First-principles data

- zinc-blende aluminum monophosphide: LDA calculated band-gap energy 1.4 eV; vs lab value: band gap = 2.45 eV (300 K, indirect)
- TiSnSe₄ (P2/m), P = 4 GPa: PBE+D3(BJ) calculated band-gap energy 0.0 eV